Computed values

InGaS2Se (space group Cm) | PBEsol | shear modulus (VRH average) 15.08 GPa | Young's modulus E in the Hill approximation 38.48 GPa | Hill-averaged Poisson ratio 0.276 | longitudinal wave speed c_L in a polycrystal 3.300 km/s | aggregate shear-wave velocity V_S 1.835 km/s